Calculated properties

Q: What does r2SCAN+rVV10 give for a coherent epitaxial Pd film on Mo(100) (remark: this method missed its lab check on wetting; the slab's magnetism may be an artefact; this method wrongly makes the bulk metal magnetic)?
A: The differential formation energy per atom of monolayer 1, unstrained bulk metal reference (wetting if negative) is -0.79 eV, the formation energy per atom of monolayer 2 relative to the unstrained bulk metal is -0.16 eV, the formation energy per atom of monolayer 3 relative to the unstrained bulk metal is 0.21 eV and the formation energy of the first monolayer per unit area, from the bulk metal and the bare substrate is -1.29 J/m2.

Task: estimate the rev-vdW-DF2 result for scission of surface-bound CH$_{3}$NCH$_{2}$ into surface-bound CH$_{3}$N and CH$_{2}$ on the Ni/Si termination of NiSi(111) (remark: this method missed its lab check).
Answer: barrier height from the adsorbed reactant to the transition state 1.20 eV and transition-state energy referenced to the vapor-phase reactant -1.23 eV

Q: What does ωB97X-D3(BJ) give for the ligand redistribution BBr$_{3}$(g) + AlH$_{3}$(g) → BHBr$_{2}$(g) + AlH$_{2}$Br(g)?
A: The Δ$_{r}$S(298 K, 1 bar) is 24.3 J/(mol K) and the zero-point energy difference (products minus reactants) is 9.3 kJ mol⁻¹.

Task: estimate the HSE06-D3(BJ)//r2SCAN+rVV10 result for the etch step *In + *OH + HF(g) → *In-F + H2O(g) (HF turning OH into H2O, with its F going to In; once the site has reacted with 1 HF) on bare a-InGaZnO$_{4}$ slab (surface unit cell of 1.16 nm²) (remark: not checked against measurements; one patch of a glass that a learned potential made).
Answer: adsorption energy E$_{ads}$ prior to reaction, with negative values for exothermic adsorption -0.39 eV, ΔE$_{r}$ from isolated reactants to desorbed products 0.01 eV, reaction energy from the separated reactants to the adsorbed products, before desorption -0.32 eV and desorption energy of the gaseous reaction product 0.33 eV

Task: estimate the DFT (PBEsol) result for wurtzite Al$_{0.75}$Sc$_{0.25}$N with 8.33% La on the cation sublattice ((0001) film, 0% biaxial strain, one Al$_{32}$Sc$_{12}$La$_{4}$N$_{48}$ SQS) (remark: the same calculation in HSE06 missed its lab check).
Answer: theoretical E$_{gap}$ (counting any defect levels) 2.55 eV

Task: estimate the HSE06 on r2SCAN geometries result for interstitial Ge in amorphous Si$_{3}$N$_{4}$ (average of the lowest-energy sites of the cells) (remark: not checked against measurements; a learned potential made the glass; the guest binds to a flaw of the glass in some cells; a charge between them is left out, as it didn't stay on the guest).
Answer: (+2/+4) transition level above the valence band 0.37 eV

Q: What does transition-state theory on r2SCAN+rVV10 give for one H2O molecule in amorphous-phase Si$_{4}$O$_{5}$N$_{2}$ (remark: not checked against measurements; a learned potential made the glass; may hold only below about 10^2 Pa; for the intact gas, which may also react with the glass; uncertain by an order of magnitude or more; a real film may be far more permeable; in some cells a lower path may be missing, or the top is approximate, as no saddle converged)?
A: The decadic logarithm of the gas permeability coefficient in mol/(m s Pa), low-concentration limit, 25 °C, median of 5 model cells is -28.3.

Task: estimate the HSE06 hybrid DFT result for interstitial O in amorphous Ga-Zn oxide (Ga:Zn = 1:2) (at a site where it rests at charge 0 as a peroxide ion, with O bonded to Ga at 1.90 Å, Zn at 2.08 Å, and O bonded to Zn at 1.92 Å, Zn at 1.98 Å, Fermi level at the conduction band minimum, against ½O2) (remark: a learned potential made the glass; not checked against measurements, and a related check on crystals missed; one site in one model).
Answer: E^f (q = 0) 0.41 eV and E^f (q = -2) -1.69 eV